Computed values

Calculations on Zn on Al's site next to a vacancy of Al in α-Al2O3 [R-3c] (charge -1, spin 3/2, about C1 symmetry, nucleus: Al with 6 O at 1.82 to 2.00 Å, 3.71 Å from the atom with the most spin, mean of 2 alike) with HSE06 (remark: the ground state is unsure; the isotropic part lacks core polarization) yield a ²⁷Al Fermi contact coupling A<sub>iso</sub> of -8.17 MHz and a ²⁷Al anisotropic hyperfine constant b (A∥ = a + 2b) of 0.48 MHz. With DD-PBE0 on HSE06 geometries, we obtain for substitutional yttrium on the aluminum site neighboring substitutional gallium on the aluminum site (Y<sub>Al</sub>–Ga<sub>Al</sub>) in AlN (aluminium nitride) (charge +1, spin 1/2, about C1 symmetry, nucleus: Al with 4 N at 1.85 to 1.95 Å, 1.95 Å from the atom with the most spin) (remark: the isotropic part lacks core polarization) a ²⁷Al Fermi contact coupling A<sub>iso</sub> of -20.7 MHz and a ²⁷Al anisotropic hyperfine constant b (A∥ = a + 2b) of 0.91 MHz.